r²SCAN+rVV10 run on TbBr₂Cl (C2/m) finished: CBM effective mass = 1.30 m_0
r2SCAN run on gadolinium rhodium carbide (GdRh₃C) (Pm3̄m) finished: maximum spin moment within an atomic sphere = 7.02 Bohr magnetons
r²SCAN+rVV10 run on Ca-Sc-Bi compound CaScBi (I4/mmm) finished: interband ε_2 at 3 eV = 14, interband ε_2 at 5 eV = 9.0
HSE06 run on ZrP₂Se (Pm) finished: theoretical bandgap = 0.16 eV
r²SCAN+U+rVV10 run on cerium vanadium iodide (CeVI₆) (P3̄1m) finished: number of 5d electrons per cerium atom in filled states = 2.2, number of 4f electrons per cerium atom in filled states = 1.1, mean energy of the filled cerium 4f states measured from the valence band edge = -0.87 eV, number of 3d electrons per vanadium atom in filled states = 3.7, mean energy of the filled vanadium 3d states measured from the valence band edge = -0.91 eV, number of 5p electrons per iodine atom in filled states = 5.2
r2SCAN run on Ca-Ag-In compound CaAg₂In₂ (C2/m) finished: partial DOS of Ca 3d states at E_F per eV and Ca atom = 0.39, partial DOS of Ag 4d states at E_F per eV and Ag atom = 0.047, partial DOS of In 5s states at E_F per eV and In atom = 0.080, partial DOS of In 5p states at E_F per eV and In atom = 0.61
r2SCAN run on Mg2AgAl (Cmcm) finished: real relative permittivity (n² − k²) at 633 nm = -25, imaginary part of the dielectric function at 633 nm = 30
r2SCAN run on Ag-Ga-Al compound Ag₃Ga₂Al₂ (C2/m) finished: unscreened Drude plasma energy = 6.01 eV, minimum Drude plasma frequency over polarization directions = 5.46 eV, lowest plasmon excitation energy = 13.26 eV, −ε_1/ε_2 at 633 nm = 0.22, solar energy absorption of an opaque layer = 31 %, daylight transmittance of a 10 nm film = 14 %
r²SCAN+rVV10 run on SbS (P3̄m1) finished: number of 5s electrons per antimony atom in filled states = 1.9, barycentre of the filled part of the Sb 5s band referenced to the Fermi energy = -8.85 eV, number of 5p electrons per antimony atom in filled states = 2.6, number of 3p electrons per sulfur atom in filled states = 4.6, barycentre of the filled part of the S 3p band referenced to the Fermi energy = -3.79 eV
r2SCAN run on ruthenium silicide (RuSi₂) (Cmce) finished: shear modulus = 123 GPa, elastic modulus = 306 GPa, ν = 0.25, density = 6.25 g/cm³, bulk modulus = 200 GPa, universal elastic anisotropy index = 0.07
r2SCAN run on BaMgZnIn2 (I-4m2) finished: E_form = -0.38 eV atom⁻¹
r²SCAN+rVV10 run on Cs2SrGeCl6 (Fm-3m) finished: CBM effective mass = 0.68 m_0